{"compound": "gas-phase dissociation BCl2(NMe2) → BCl(NMe2) + Cl", "method": "B2GP-PLYP-D3(BJ)//ωB97X-D3(BJ)", "remark": "not checked against measurements", "bond dissociation energy at 0 K [eV]": 5.08}